DFT results

DFT (PBE) predicts that In3GaO6 in R3 (+3.6% shear strain between [0001] and [11-20]) has a mean distance to the nearest neighbour of 2.069 Å, a shortest distance from In to its first shell of neighbours of 2.119 Å and a longest distance from In to its first shell of neighbours of 2.340 Å.

DFT (PBE) predicts that Co3Ni4Cu in P4mm (+2% uniaxial strain along [100], other dimensions held) has a mean distance to the nearest neighbour of 2.476 Å, a shortest distance from Co to its first shell of neighbours of 2.442 Å and a longest distance from Co to its first shell of neighbours of 2.588 Å.

DFT (PBEsol) predicts that KNaNiF4 in I4mm (+2% uniaxial strain along [110], other dimensions held) has a mean distance to the nearest neighbour of 2.112 Å, a shortest distance from Na to its first shell of neighbours of 2.408 Å and a longest distance from Na to its first shell of neighbours of 2.864 Å.

DFT (PBE) gives GeSiO4 in P2/c (+2% biaxial strain in the (001) plane, other dimensions held) a mean distance to the nearest neighbour of 1.816 Å, a shortest distance from Ge to its first shell of neighbours of 1.885 Å and a longest distance from Ge to its first shell of neighbours of 2.024 Å.